Calculated properties

| Formula | System | Functional | Remark | avg. Nd Born effective charge (BEC, aa component) [e] | Mean Born effective charge Z*bb of Nd [e] | Average c-axis Born charge of neodymium [e] | avg. Lu Born effective charge (BEC, aa component) [e] | Mean Born effective charge Z*bb of Lu [e] | Average c-axis Born charge of lutetium [e] |
|---|---|---|---|---|---|---|---|---|---|
| NdLuO3 crystallized in a perovskite lattice | Pnma, cell relaxed at zero pressure, pseudocubic frame with a ≤ b ≤ c | PBEsol on r2SCAN+rVV10 geometries | not checked against measurements | 4.15 | 4.15 | 3.52 | 3.85 | 3.85 | 3.76 |